DFT results

## calcium palladium oxide CaPdO3 (No. 186)
DFT-r2SCAN results
ΔH_f: -1.51 eV per atom

## Ta4SiC2Sb (No. 187)
DFT-PBEsol results
ΔH_f: -0.48 eV per atom

## LaScS2 (P4/mmm)
DFT-HSE06 results
ΔH_f: -2.01 eV per atom

## titanium tantalum tungsten nitride TiTa2W3N6 (No. 156)
DFT-r2SCAN results
ΔH_f: -0.84 eV per atom

## lead silicide Pb2Si (No. 156)
WC results
ΔH_f: 0.43 eV per atom

## sodium magnesium tin bromide Na2MgSnBr6 (No. 146)
DFT-r2SCAN results
ΔH_f: -1.56 eV per atom

## Ru-Ni-Cu-Al compound RuNiCuAl3 (No. 38)
r2SCAN+rVV10 results
ΔH_f: -0.38 eV per atom

## In4GaPAs4 (No. 160)
PET-MAD-S 1.6 (machine-learned potential) results
ΔH_f: -0.38 eV per atom

## Au-Al compound Au2Al (No. 189)
DFT-r2SCAN results
ΔH_f: -0.25 eV per atom
experimental value: Au2Al (γ): formation enthalpy = -104.7 kJ/mol

## Pt-Cu-Ga compound Pt2CuGa (No. 139)
DFT-r2SCAN results
ΔH_f: -0.52 eV per atom

## PbZn3Se2Te2 (No. 8)
OFR2 results
ΔH_f: -0.48 eV per atom

## NaLiZnSeS (No. 8)
DFT-r2SCAN results
ΔH_f: -1.21 eV per atom

## tantalum ruthenium silicide TaRu2Si (No. 123)
DFT-PBEsol results
ΔH_f: -0.55 eV per atom

## La3P2Se (No. 71)
MACE-MPA-0 (machine-learned potential) results
ΔH_f: -1.80 eV per atom

## Mo-Pt compound MoPt3 (No. 139)
AM05 results
ΔH_f: -0.30 eV per atom

## Zn2C (P63/mmc)
DFT-PBEsol results
ΔH_f: 0.96 eV per atom

## Zr3As2O3 (Cmcm)
DFT-HSE06 results
remark: doubtful: it includes the strain energy of another functional's geometry
ΔH_f: -2.12 eV per atom

## Sr2Cu2In (Immm)
PET-OMat-S (machine-learned potential) results
ΔH_f: -0.21 eV per atom

## Pt-Ir-Cu compound PtIrCu2 (No. 225)
DFT-r2SCAN results
ΔH_f: 0.14 eV per atom

## TaMoCuPt (Pmmm)
optB88-vdW results
ΔH_f: -0.19 eV per atom

## cesium sodium cerium chloride CsNa2CeCl6 (No. 146)
DFT-PBEsol results
ΔH_f: -2.04 eV per atom

## CaGe4O9 (No. 5)
r2SCAN+D3(BJ)-ATM results
remark: doubtful: it includes the strain energy of another functional's geometry
ΔH_f: -2.09 eV per atom

## In2GeTe (No. 122)
vdW-DF-cx results
ΔH_f: -0.11 eV per atom

## Ti-Ir compound Ti3Ir (No. 63)
r2SCAN+SOC results
ΔH_f: -0.61 eV per atom

## Hf3CO2 (No. 139)
SevenNet-l3i5 (machine-learned potential) results
ΔH_f: -1.84 eV per atom

## CsAg2Cl2I (No. 11)
DFT-r2SCAN results
ΔH_f: -1.13 eV per atom

## barium rhodium oxide Ba3RhO6 (No. 12)
DFT-PBEsol results
remark: not the ground state
ΔH_f: -1.97 eV per atom

## cesium indium cadmium bromide CsInCdBr6 (No. 149)
DFT-HSE06 results
ΔH_f: -1.28 eV per atom

## TiPt2Se5Te (No. 8)
HSE06+D3(BJ) results
ΔH_f: -0.63 eV per atom

## SnTeH2 (No. 166)
optB88-vdW results
ΔH_f: 0.40 eV per atom

## lanthanum gallium telluride La2GaTe (No. 63)
r2SCAN+D4 results
ΔH_f: -1.25 eV per atom

## CuAgHgSnSe2Te2 (No. 5)
PET-OMat-S (machine-learned potential) results
ΔH_f: -0.20 eV per atom